Simulation summary

1. K3NaMg4Sb4 (space group I4mm): PET-OMAD-S (machine-learned potential) V/N 30.2 Å³ per atom